Simulation summary

Formula & Space group & Functional & Remark & Surface energy [J/m²] \\
\hline
1T-palladium diselenide(0001) slab & P$\bar{3}$m1, trigonal & r2SCAN meta-GGA & - & 0.11 \\
trirutile-type magnesium bismuthate(110) slab & - & r2SCAN meta-GGA & may be polar & 1.10 \\